Calculated properties

| formula | symmetry | system | lab value | method | remark | result |
|---|---|---|---|---|---|---|
| Ce2Ru2Al | - | (010) film, about 10 Å thick | - | BEEF-vdW | - | work function 2.81 eV |
| orthorhombic K3 Nb1 Se2 Te2 | Fmm2 | - | - | WC | - | hole effective mass mh* harmonically averaged over directions 0.783 mₑ |
| monoclinic titanium tin selenide TiSnSe4 | P2/c | two-dimensional (2D) nanosheet, thickness of 2 layers | - | rVV10 | - | valence band maximum below the vacuum level 5.89 eV |
| wurtzite BeO | P63mc | - | band gap = 10.6 eV | DSH | - | calculated maximum gap around the Fermi energy 11.39 eV; calculated HOMO-LUMO gap 11.39 eV |
| orthorhombic MgY2 intermetallic | Cmcm | (001) surface plane, film 13.5 angstroms in thickness | - | LDA | - | electronic DOS in a window of about ±0.2 eV centered on the Fermi energy 1.402 states/eV per atom |
| Ag2Cu7 | C2/m | - | - | HSE06 | - | electronic DOS in a window of about ±0.2 eV centered on the Fermi energy 0.204 states/eV per atom |
| orthorhombic C2 Si1 Ti4 | Cmcm | - | - | HSE06 | - | calculated bandgap 0.00 eV |
| orthorhombic CoSe2 | - | (010) surface plane, film 8.6 angstroms in thickness | - | PET-OMat-S (machine-learned potential) | - | specific surface energy 0.38 J/m2 |
| hexagonal Mg2Tl intermetallic | P-62m | (10-10) surface plane, film 21.1 angstroms in thickness | - | HSEsol | - | work function 3.89 eV |
| trigonal niobium tungsten aluminum nitride NbW2AlN4 | P3m1 | - | - | HSE06 | doubtful: it includes the strain energy of another functional's geometry | formation energy -0.49 eV per atom |
| Hg3PI3 | Pm | Tl substituting for Hg (2-fold site), 1 in 12 | - | LDA | doubtful: the moment doesn't fit the electron count, so bands are partly filled on this k-mesh | net spin magnetisation per cell 0.751 Bohr magnetons; maximum spin magnetic moment on a single atom 0.305 Bohr magnetons |
| hexagonal TaWCo4 intermetallic | P63mc | (10-10) surface plane, film 12.1 angstroms in thickness | - | r2SCAN+rVV10 | - | specific surface energy 3.54 J/m2 |
| monoclinic technetium platinum oxide TcPtO4 | P21/c | - | - | r²SCAN | - | theoretical density 9.092 g/cc; average nearest-neighbor distance 1.944 Å; cell parameter a 5.556 Å; lattice constant b 4.499 Å; lattice parameter c 5.578 Å; interaxial angle β in the conventional cell 110.7 degrees |
| monoclinic Cl1 Cs1 H1 O1 Rb1 | Cm | point defect V_H^0, relative to the pure elements, supercell of 30 atoms | - | MACE-MPA-0 (machine-learned potential) | doubtful | ΔEf 2.70 eV |
| rhombohedral Ga1 In3 P1 Sb3 | R3m | point defect Si_P, site fraction 1/4 | - | PET-OMat-S (machine-learned potential) | - | substitution energy E_sub 0.99 eV |
| Ca5Zn4Ga | P4/mmm | (101) surface, 7.1 Å film | - | SG4 | doubtful: it includes the strain energy of another functional's geometry | specific surface energy 0.96 J/m2 |
| Y3Sc7 intermetallic | - | slab model of the (100) surface, film thickness ~8 Å, {110}-oriented with respect to the parent cubic axes, Ti in place of the outermost Sc | - | GGA-PBEsol | - | work function 3.15 eV |
| antiperovskite Y3SnC | - | point defect In_Sn, site fraction 1/8 | - | GGA-PBEsol | - | electronic DOS in a window of about ±0.4 eV centered on the Fermi energy 0.406 states/eV per atom |
| Mg2NiAg | P4/mmm | - | - | PBEsol+DMFT | - | largest local d moment surviving at long times in the paramagnet 0.086 Bohr magnetons; largest instantaneous d-shell magnetic moment 0.862 Bohr magnetons; quasiparticle mass enhancement 1.184 |
| rhodium arsenide RhAs | - | slab model of the (100) surface, thickness ≈ 11 Å, Sb substituted for the outermost As | - | GGA-PBEsol | - | calculated bandgap 0.00 eV |
| monoclinic Al2 As5 Ga3 In1 P1 | Cm | - | - | r²SCAN | - | formation energy -0.50 eV per atom |
| Fe8Co | I4/mmm | neutral Co-on-Fe antisite (next to 2 Co and 6 Fe), 27-atom cell | - | r²SCAN | - | mean radial displacement of the defect's first coordination shell (positive outward) -0.017 Å; greatest distance moved by any host atom 0.023 Å |
| monoclinic PdNi4 intermetallic | C2/m | (100) surface plane, film 7.2 angstroms in thickness | - | GGA-PBEsol | - | average nearest-neighbor distance 2.398 Å; slab thickness d between the centres of the outermost atoms 6.096 Å; minimum distance between any two atoms 2.340 Å |
| kesterite-type Cu2ZnSnS4 | - | point defect Hf_Zn, site fraction 1/5 | - | r²SCAN | - | substitution energy E_sub 0.03 eV |